First-principles data

## Ni3Co4(103) (#139)
r2SCAN results
surface energy σ: 2.54 J/m2

## Co24Fe5(110) (#217)
r2SCAN results
surface energy σ: 2.42 J/m2